Calculated properties

- m-HfO2, Pb_Hf, charge +1, spin 1/2, about C1 symmetry, nucleus: O with 3 Hf at 2.04 to 2.16 Å, 2.72 Å from the atom with the most spin: HSE06 p-orbital spin population in the atom's PAW sphere 0.066 electrons
- borophosphosilicate glass with three B and two P to 14 Si (modelled as Si28B6P4O75), reaction P=O + HCl → P(Cl)-OH of one molecule with one P=O bond, at the bond with the lowest transition state found: r2SCAN on r2SCAN+rVV10 geometries (remark: barely checked against measurements; the glass is a bond-switching model; probably about 0.2 eV too low, to judge by coupled cluster on molecules; the molecule may have easier ways to react) activation energy relative to the molecule's lowest-energy state next to the bond 1.03 eV